First-principles data

DFT-r2SCAN predicts that a (31-2)-oriented surface of Mg4CdO5 [C2/m, monoclinic] has a γ_surf of 0.94 J m-2.